Computed values

* tetradymite-type Sb2SeTe2, -1% biaxial strain in the (0001) plane: PBE+D3(BJ) (0001) out-of-plane strain 1.066 %
* ZrCo6Ge6 (P6/mmm), +3% biaxial strain in the (0001) plane: PBE (0001) out-of-plane strain -1.567 %
* Ge2BiSbSe5 (R3m), +1% biaxial strain in the (0001) plane: rev-vdW-DF2 (0001) out-of-plane strain -0.920 %
* GaAlAs2 (P3m1), +1.2% biaxial strain in the (0001) plane: r2SCAN (0001) out-of-plane strain -0.444 %